{"formula": "Hf6ZrTi2", "sg": "P6/mmm", "xc": "r²SCAN", "average DOS within approximately ±0.2 eV of the Fermi level [states/eV per atom]": 0.798}
{"formula": "(110)-oriented Al5Pd4Co surface", "sg": "No. 123", "case": "4.2 Å thick layer", "xc": "r²SCAN", "average DOS within approximately ±0.2 eV of the Fermi level [states/eV per atom]": 0.438, "spin polarisation near the Fermi level [%]": -4.61, "largest local magnetic moment (spin contribution) [Bohr magnetons]": 1.661}
{"formula": "In6Mg5Sr", "case": "thin (010)-oriented layer, film thickness ca. 7 Å, Miller indices {110} in the underlying tetragonal lattice, Al substitution at the outermost In positions", "xc": "PBEsol", "remark": "doubtful", "average DOS within approximately ±0.2 eV of the Fermi level [states/eV per atom]": 0.554}
{"formula": "(11-20)-oriented CuNi2Ru surface", "sg": "No. 187", "case": "7.7 Å thick layer", "xc": "PBEsol", "average DOS within approximately ±0.2 eV of the Fermi level [states/eV per atom]": 1.519}
{"formula": "(100)-oriented Ni3GeSe4 surface", "sg": "No. 121", "case": "13.4 Å thick layer", "xc": "vdW-DF-cx", "average DOS within approximately ±0.2 eV of the Fermi level [states/eV per atom]": 0.743}
{"formula": "(001)-oriented nickel monogermanide surface", "sg": "No. 129", "case": "4.8 Å thick layer", "xc": "HSE06", "remark": "doubtful", "average DOS within approximately ±0.2 eV of the Fermi level [states/eV per atom]": 0.199}
{"formula": "Ta3MoAs3P", "sg": "Cm", "case": "(010) surface, 8.4 Å film", "xc": "mBEEF", "average DOS within approximately ±0.2 eV of the Fermi level [states/eV per atom]": 0.508}
{"formula": "CoNi", "sg": "P-6m2", "case": "(11-20) surface, 7.3 Å film", "xc": "LDA", "average DOS within approximately ±0.2 eV of the Fermi level [states/eV per atom]": 1.467, "spin polarisation near the Fermi level [%]": -79.61, "largest local magnetic moment (spin contribution) [Bohr magnetons]": 1.889}
{"formula": "InAg2Y", "case": "thin (110)-oriented layer, film thickness ~10 Å", "xc": "SCAN+rVV10", "average DOS within approximately ±0.2 eV of the Fermi level [states/eV per atom]": 0.499}
{"formula": "(10-10)-oriented InAu surface", "sg": "No. 194", "case": "11.2 Å thick layer", "xc": "HISS+SOC", "average DOS within approximately ±0.2 eV of the Fermi level [states/eV per atom]": 0.329}
{"formula": "(110)-oriented AuPt3 surface", "sg": "No. 47", "case": "11.4 Å thick layer", "xc": "WC", "average DOS within approximately ±0.2 eV of the Fermi level [states/eV per atom]": 1.605}
{"formula": "(100)-oriented divanadium trioxide surface", "sg": "No. 12", "case": "14.9 Å thick layer", "xc": "PBEsol", "average DOS within approximately ±0.2 eV of the Fermi level [states/eV per atom]": 0.490}
{"formula": "(11-20)-oriented Ga2Zn2SrBa2 surface", "sg": "No. 166", "case": "4.5 Å thick layer", "xc": "optB88-vdW", "average DOS within approximately ±0.2 eV of the Fermi level [states/eV per atom]": 0.916}
{"formula": "(001)-oriented Rh3TiZr2 surface", "sg": "No. 71", "case": "21.9 Å thick layer", "xc": "r²SCAN", "average DOS within approximately ±0.2 eV of the Fermi level [states/eV per atom]": 0.476}
{"formula": "(110)-oriented AgAu3Sc2 surface", "sg": "No. 99", "case": "12.4 Å thick layer", "xc": "r²SCAN", "average DOS within approximately ±0.2 eV of the Fermi level [states/eV per atom]": 0.535}
{"formula": "(110)-oriented ZnRhRuV surface", "sg": "No. 216", "case": "6.3 Å thick layer", "xc": "HISS+SOC", "average DOS within approximately ±0.2 eV of the Fermi level [states/eV per atom]": 0.474}